Q: What does LAK on r2SCAN geometries give for the metal atom (of those within 4 Å) whose 1s level changes most at an O vacancy (charge +2) in amorphous In-Ga oxide (In:Ga = 3:1) (remark: such values missed their lab check; a learned potential made the glass; some sites include a lasting rearrangement of the glass)?
A: The average absolute value of e²qQ/h (C_Q) for ⁷¹Ga at 4 such sites occupied by gallium is 22.2 MHz, the minimum magnitude of C_Q(⁷¹Ga) over 4 such Ga sites is 10.4 MHz, the absolute ⁷¹Ga C_Q (highest of 4 sites where that metal is Ga) is 30.7 MHz and the ⁷¹Ga NMR C_Q magnitude spread (1σ, 4 sites where that atom is Ga) is 9.4 MHz.

Q: What does HSE06 on r2SCAN geometries give for the nearest metal to an H on metal at an O vacancy holding one H (charge +1) in a-InGaZnO4 at a low density of 5.24 g/cm³ (remark: such values missed their lab check; a learned potential made the glass; some sites aren't minima in HSE06; some sites include a lasting rearrangement of the glass)?
A: The absolute ⁷¹Ga C_Q (highest of 13 sites where that metal is Ga) is 24.1 MHz and the ⁷¹Ga NMR C_Q magnitude spread (1σ, 13 sites where that atom is Ga) is 5.3 MHz.

Q: What does HSE06 on r2SCAN geometries give for the metal atom (of those within 4 Å) whose 1s level changes most at an O vacancy (charge +2) in amorphous oxide with a metal composition of In:Ga:Zn = 1:4:1 (remark: such values missed their lab check; a learned potential made the glass; some sites include a lasting rearrangement of the glass)?
A: The average absolute value of e²qQ/h (C_Q) for ⁷¹Ga at 6 such sites occupied by gallium is 24.9 MHz, the minimum magnitude of C_Q(⁷¹Ga) over 6 such Ga sites is 9.3 MHz, the absolute ⁷¹Ga C_Q (highest of 6 sites where that metal is Ga) is 53.6 MHz and the ⁷¹Ga NMR C_Q magnitude spread (1σ, 6 sites where that atom is Ga) is 15.7 MHz.

Q: What does HSE06 on r2SCAN geometries give for a metal with a share of the trapped electrons at an O vacancy (charge 0) in amorphous oxide with a metal composition of In:Ga:Zn = 4:2:3 (remark: such values missed their lab check; a learned potential made the glass; some sites may ionize in a larger cell)?
A: The average absolute value of e²qQ/h (C_Q) for ⁷¹Ga at 9 such sites occupied by gallium is 16.7 MHz, the minimum magnitude of C_Q(⁷¹Ga) over 9 such Ga sites is 10.3 MHz, the absolute ⁷¹Ga C_Q (highest of 9 sites where that metal is Ga) is 26.3 MHz and the ⁷¹Ga NMR C_Q magnitude spread (1σ, 9 sites where that atom is Ga) is 5.4 MHz.

Q: What does r²SCAN give for the nearest metal to an H on metal at an O vacancy holding one H (charge -1; with two electrons trapped on metals) in amorphous In-Ga oxide (In:Ga = 1:5) (remark: such values missed their lab check; a learned potential made the glass; some sites include a lasting rearrangement of the glass; most sites are probably less stable than at charge +1)?
A: The average absolute value of e²qQ/h (C_Q) for ⁷¹Ga at 6 such sites occupied by gallium is 19.3 MHz, the minimum magnitude of C_Q(⁷¹Ga) over 6 such Ga sites is 8.5 MHz, the absolute ⁷¹Ga C_Q (highest of 6 sites where that metal is Ga) is 30.7 MHz and the ⁷¹Ga NMR C_Q magnitude spread (1σ, 6 sites where that atom is Ga) is 7.3 MHz.

Q: What does LAK on r2SCAN geometries give for the nearest metal to an H on metal at an O vacancy holding one H (charge +1) in amorphous oxide of Ga and Zn in the atomic ratio 2:1 (remark: such values missed their lab check; a learned potential made the glass; some sites include a lasting rearrangement of the glass)?
A: The average absolute value of e²qQ/h (C_Q) for ⁷¹Ga at 6 such sites occupied by gallium is 18.8 MHz, the minimum magnitude of C_Q(⁷¹Ga) over 6 such Ga sites is 14.1 MHz, the absolute ⁷¹Ga C_Q (highest of 6 sites where that metal is Ga) is 21.1 MHz and the ⁷¹Ga NMR C_Q magnitude spread (1σ, 6 sites where that atom is Ga) is 2.7 MHz.

Task: estimate the r²SCAN result for a metal with a share of the trapped electrons at interstitial H (charge -1; with two electrons trapped on metals) in amorphous oxide with a metal composition of In:Ga:Zn = 2:3:1 (remark: such values missed their lab check; a learned potential made the glass; some sites may ionize in a larger cell; some sites include a lasting rearrangement of the glass; most sites are probably less stable than at charge +1).
Answer: average absolute value of e²qQ/h (C_Q) for ⁷¹Ga at 7 such sites occupied by gallium 22.3 MHz, minimum magnitude of C_Q(⁷¹Ga) over 7 such Ga sites 13.7 MHz, absolute ⁷¹Ga C_Q (highest of 7 sites where that metal is Ga) 38.4 MHz and ⁷¹Ga NMR C_Q magnitude spread (1σ, 7 sites where that atom is Ga) 8.8 MHz

Q: What does LAK on r2SCAN geometries give for a metal with a share of the trapped electrons at an O vacancy holding one H (charge -1; with two electrons trapped on metals) in amorphous In-Ga-Zn oxide (In:Ga:Zn = 2:1:1) (remark: such values missed their lab check; a learned potential made the glass; some sites may ionize in a larger cell; some sites aren't minima in HSE06; some sites include a lasting rearrangement of the glass; most sites are probably less stable than at charge +1)?
A: The average absolute value of e²qQ/h (C_Q) for ⁷¹Ga at 7 such sites occupied by gallium is 22.8 MHz, the minimum magnitude of C_Q(⁷¹Ga) over 7 such Ga sites is 8.9 MHz, the absolute ⁷¹Ga C_Q (highest of 7 sites where that metal is Ga) is 39.8 MHz and the ⁷¹Ga NMR C_Q magnitude spread (1σ, 7 sites where that atom is Ga) is 9.7 MHz.

Q: What does HSE06 on r2SCAN geometries give for a metal with a share of the trapped electrons at an O vacancy (charge 0) in amorphous In-Ga-Zn oxide (In:Ga:Zn = 4:1:1) (remark: such values missed their lab check; a learned potential made the glass; some sites aren't minima in HSE06)?
A: The average absolute value of e²qQ/h (C_Q) for ⁷¹Ga at 5 such sites occupied by gallium is 16.4 MHz, the minimum magnitude of C_Q(⁷¹Ga) over 5 such Ga sites is 11.7 MHz, the absolute ⁷¹Ga C_Q (highest of 5 sites where that metal is Ga) is 21.4 MHz and the ⁷¹Ga NMR C_Q magnitude spread (1σ, 5 sites where that atom is Ga) is 3.4 MHz.

Q: What does HSE06 on r2SCAN geometries give for a metal with a share of the trapped electrons at interstitial H (charge -1; with two electrons trapped on metals) in amorphous In-Ga-Zn oxide (In:Ga:Zn = 2:2:1) (remark: such values missed their lab check; a learned potential made the glass; some sites may ionize in a larger cell; some sites aren't minima in HSE06; some sites include a lasting rearrangement of the glass; most sites are probably less stable than at charge +1)?
A: The absolute ⁷¹Ga C_Q (highest of 10 sites where that metal is Ga) is 34.9 MHz and the ⁷¹Ga NMR C_Q magnitude spread (1σ, 10 sites where that atom is Ga) is 6.4 MHz.

Task: estimate the HSE06 on r2SCAN geometries result for a metal with a share of the trapped electrons at an O vacancy (charge 0) in amorphous In-Ga oxide (In:Ga = 1:1) (remark: such values missed their lab check; a learned potential made the glass; some sites may ionize in a larger cell; some sites aren't minima in HSE06; some sites include a lasting rearrangement of the glass).
Answer: average absolute value of e²qQ/h (C_Q) for ⁷¹Ga at 14 such sites occupied by gallium 21.0 MHz, minimum magnitude of C_Q(⁷¹Ga) over 14 such Ga sites 13.0 MHz, absolute ⁷¹Ga C_Q (highest of 14 sites where that metal is Ga) 40.2 MHz, ⁷¹Ga NMR C_Q magnitude spread (1σ, 14 sites where that atom is Ga) 6.7 MHz, size of the quadrupole coupling C_Q of ⁷¹Ga (mean over the 11 sites where it's bonded to 3 O) 22.1 MHz and size of the quadrupole coupling C_Q of ⁷¹Ga (mean over the 3 sites where it's bonded to 4 O) 16.9 MHz

Q: What does LAK on r2SCAN geometries give for the metal atom (of those within 4 Å) whose 1s level changes most at interstitial H (charge +1) in Ga2O3 (amorphous) (remark: such values missed their lab check; a learned potential made the glass; some sites include a lasting rearrangement of the glass)?
A: The average absolute value of e²qQ/h (C_Q) for ⁷¹Ga at 16 such sites occupied by gallium is 16.8 MHz, the minimum magnitude of C_Q(⁷¹Ga) over 16 such Ga sites is 7.9 MHz, the absolute ⁷¹Ga C_Q (highest of 16 sites where that metal is Ga) is 24.3 MHz, the ⁷¹Ga NMR C_Q magnitude spread (1σ, 16 sites where that atom is Ga) is 5.7 MHz, the size of the quadrupole coupling C_Q of ⁷¹Ga (mean over the 5 sites where it's bonded to 4 O) is 20.0 MHz and the size of the quadrupole coupling C_Q of ⁷¹Ga (mean over the 10 sites where it's bonded to 5 O) is 15.8 MHz.

Q: What does LAK on r2SCAN geometries give for the nearest metal to an H on metal at an O vacancy holding one H (charge -1; with two electrons trapped on metals) in amorphous In-Ga-Zn oxide (In:Ga:Zn = 1:2:1) (remark: such values missed their lab check; a learned potential made the glass; some sites may ionize in a larger cell; some sites aren't minima in HSE06; some sites include a lasting rearrangement of the glass; most sites are probably less stable than at charge +1)?
A: The average absolute value of e²qQ/h (C_Q) for ⁷¹Ga at 8 such sites occupied by gallium is 22.5 MHz, the minimum magnitude of C_Q(⁷¹Ga) over 8 such Ga sites is 9.7 MHz, the absolute ⁷¹Ga C_Q (highest of 8 sites where that metal is Ga) is 34.2 MHz and the ⁷¹Ga NMR C_Q magnitude spread (1σ, 8 sites where that atom is Ga) is 7.7 MHz.

Q: What does LAK on r2SCAN geometries give for a metal with a share of the trapped electrons at interstitial H (charge -1; with two electrons trapped on metals) in amorphous oxide of Ga and Zn in the atomic ratio 1:1 (remark: such values missed their lab check; a learned potential made the glass; some sites may ionize in a larger cell; most sites include a lasting rearrangement of the glass; most sites are probably less stable than at charge +1)?
A: The absolute ⁷¹Ga C_Q (highest of 6 sites where that metal is Ga) is 40.3 MHz and the ⁷¹Ga NMR C_Q magnitude spread (1σ, 6 sites where that atom is Ga) is 7.2 MHz.

Q: What does HSE06 on r2SCAN geometries give for a metal with a share of the trapped electrons at an O vacancy (charge 0) in amorphous oxide with a metal composition of In:Ga:Zn = 1:3:2 (remark: such values missed their lab check; a learned potential made the glass)?
A: The absolute ⁷¹Ga C_Q (highest of 23 sites where that metal is Ga) is 29.9 MHz and the ⁷¹Ga NMR C_Q magnitude spread (1σ, 23 sites where that atom is Ga) is 6.7 MHz.

Task: estimate the LAK on r2SCAN geometries result for the nearest metal to an H on metal at interstitial H (charge -1) in amorphous In-Ga-Zn oxide (In:Ga:Zn = 3:1:2) (remark: such values missed their lab check; a learned potential made the glass; some sites aren't minima in HSE06; some sites include a lasting rearrangement of the glass; most sites probably have a lower form).
Answer: average absolute value of e²qQ/h (C_Q) for ⁷¹Ga at 4 such sites occupied by gallium 18.9 MHz, minimum magnitude of C_Q(⁷¹Ga) over 4 such Ga sites 7.8 MHz, absolute ⁷¹Ga C_Q (highest of 4 sites where that metal is Ga) 27.8 MHz and ⁷¹Ga NMR C_Q magnitude spread (1σ, 4 sites where that atom is Ga) 8.3 MHz

Q: What does HSE06 on r2SCAN geometries give for the nearest metal to an H on metal at an O vacancy holding two H (charge 0) in amorphous oxide with a metal composition of In:Ga:Zn = 1:3:6 (remark: such values missed their lab check; a learned potential made the glass; some sites include a lasting rearrangement of the glass)?
A: The average absolute value of e²qQ/h (C_Q) for ⁷¹Ga at 4 such sites occupied by gallium is 23.6 MHz, the minimum magnitude of C_Q(⁷¹Ga) over 4 such Ga sites is 15.2 MHz, the absolute ⁷¹Ga C_Q (highest of 4 sites where that metal is Ga) is 31.5 MHz and the ⁷¹Ga NMR C_Q magnitude spread (1σ, 4 sites where that atom is Ga) is 8.2 MHz.

Q: What does HSE06 on r2SCAN geometries give for a metal with a share of the trapped electrons at interstitial H (charge -1; with two electrons trapped on metals) in amorphous oxide of Ga and Zn in the atomic ratio 1:2 (remark: such values missed their lab check; a learned potential made the glass; some sites may ionize in a larger cell; some sites include a lasting rearrangement of the glass; most sites are probably less stable than at charge +1)?
A: The absolute ⁷¹Ga C_Q (highest of 5 sites where that metal is Ga) is 26.8 MHz and the ⁷¹Ga NMR C_Q magnitude spread (1σ, 5 sites where that atom is Ga) is 3.1 MHz.

Task: estimate the LAK on r2SCAN geometries result for the nearest metal to an H on metal at an O vacancy holding one H (charge +1) in amorphous oxide with a metal composition of In:Ga:Zn = 1:1:4 (remark: such values missed their lab check; a learned potential made the glass; some sites include a lasting rearrangement of the glass).
Answer: absolute ⁷¹Ga C_Q (highest of 5 sites where that metal is Ga) 31.1 MHz and ⁷¹Ga NMR C_Q magnitude spread (1σ, 5 sites where that atom is Ga) 8.1 MHz

Task: estimate the r²SCAN result for the nearest metal to an H on metal at an O vacancy holding one H (charge -1; with two electrons trapped on metals) in amorphous oxide of Ga and Zn in the atomic ratio 5:1 (remark: such values missed their lab check; a learned potential made the glass; most sites are probably less stable than at charge +1).
Answer: average absolute value of e²qQ/h (C_Q) for ⁷¹Ga at 4 such sites occupied by gallium 20.3 MHz, minimum magnitude of C_Q(⁷¹Ga) over 4 such Ga sites 13.6 MHz, absolute ⁷¹Ga C_Q (highest of 4 sites where that metal is Ga) 23.6 MHz and ⁷¹Ga NMR C_Q magnitude spread (1σ, 4 sites where that atom is Ga) 4.7 MHz